DFT-PBEsol gives Pb3HfTi2O9 (P4/mmm) a heat of formation of -2.41 eV atom⁻¹. LAK gives hexagonal GeSb₂Te₄ (R3̄m) (remark: doubtful: it includes the strain energy of another functional's geometry) a heat of formation of 0.14 eV atom⁻¹. As measured, GeSb2Te4 (R-3m) has a formation enthalpy of -79.14 kJ/mol, or -0.1172 eV/atom (layered tetradymite-like, 298 K, silver-saturated, extrapolated from 455-505 K, EMF of galvanic cells). SCAN gives SnGeBiSb3Te8 (Pm) (remark: doubtful: it includes the strain energy of another functional's geometry) a heat of formation of 0.00 eV atom⁻¹. DFT-PBE gives HoFe3Ge2 (P6/mmm) a heat of formation of -0.36 eV atom⁻¹. DFT-PBE gives Ti3C2Ge (P63/mmc) (remark: doubtful: it includes the strain energy of another functional's geometry) a heat of formation of -0.88 eV atom⁻¹. DFT-PBE predicts that Sr₂ZrRuO₆ (I4/m) has a heat of formation of -2.57 eV atom⁻¹. PET-OMat-S (machine-learned potential) predicts that HfZrVN₃ (P3m1) has a heat of formation of -1.52 eV atom⁻¹. DFT-PBEsol predicts that Mg5Zn2O7 (I4/mmm) (remark: doubtful: it includes the strain energy of another functional's geometry) has a heat of formation of -2.49 eV atom⁻¹.